{"formula": "hexagonal BaTiO3", "sg": "P6_3/mmc", "measured": "BaTiO3 (P4mm): shear modulus = 38 GPa (ceramic, 298 K, about 99% dense, ultrasonic), Young's modulus = 105 GPa (ceramic, poled, typical value)", "xc": "r2SCAN", "elastic shear modulus [GPa]": 85, "E [GPa]": 216}
{"formula": "Hf6Ge7Se7", "sg": "I4/mmm", "xc": "r2SCAN", "elastic shear modulus [GPa]": 61, "E [GPa]": 152}
{"formula": "Ta2Sb", "sg": "P4/nmm", "xc": "r2SCAN", "elastic shear modulus [GPa]": 37, "E [GPa]": 92}
{"formula": "CoRuSiP", "sg": "Pmn2_1", "xc": "r2SCAN", "elastic shear modulus [GPa]": 126, "E [GPa]": 319}
{"formula": "NaTaSe2", "sg": "P-6m2", "xc": "r2SCAN+rVV10", "elastic shear modulus [GPa]": 44, "E [GPa]": 109}
{"formula": "KBaCeTaO6", "sg": "F-43m", "xc": "r2SCAN", "elastic shear modulus [GPa]": 73, "E [GPa]": 188}
{"formula": "LiMg3InTe5", "sg": "P1", "xc": "r2SCAN+rVV10", "elastic shear modulus [GPa]": 12, "E [GPa]": 33}
{"formula": "ordered Cs0.5K0.5Si", "sg": "I4_1/acd", "xc": "r2SCAN+rVV10", "elastic shear modulus [GPa]": 10, "E [GPa]": 25}
{"formula": "LiSn4Se8", "sg": "F-43m", "xc": "r2SCAN", "elastic shear modulus [GPa]": 18, "E [GPa]": 46}
{"formula": "Ga2GeO5", "sg": "Pnma", "xc": "r2SCAN", "elastic shear modulus [GPa]": 64, "E [GPa]": 167}
{"formula": "Ti25Pd27Sn26", "sg": "R3", "xc": "r2SCAN", "elastic shear modulus [GPa]": 41, "E [GPa]": 112}
{"formula": "RbLa3Hf4Sb2Te2O24", "sg": "P-3", "xc": "r2SCAN", "elastic shear modulus [GPa]": 40, "E [GPa]": 105}